First-principles data

Crystal  Symmetry  Theory  Result
ordered In<sub>0.25</sub>Ga<sub>0.5</sub>Al<sub>0.25</sub>  No. 47  r2SCAN  mean Bader basin volume (In) 23.8 Å³; mean Bader basin volume (Ga) 20.7 Å³; mean Bader basin volume (Al) 13.7 Å³
RbCdBe<sub>2</sub>F<sub>8</sub> (rubidium cadmium beryllium fluoride)  No. 12  r2SCAN  electron mass (at 7° from [101]) 9.4 m_e
TaRh6Be5  Immm  r2SCAN  reflectance (450 nm) 47 %; reflectance (550 nm) 50 %; reflectance (633 nm) 51 %; reflectance (650 nm) 51 %
PaNp<sub>2</sub>S<sub>3</sub> (protactinium neptunium sulfide)  No. 12  r2SCAN  states at Fermi level with spin-orbit coupling 0.72 per eV per atom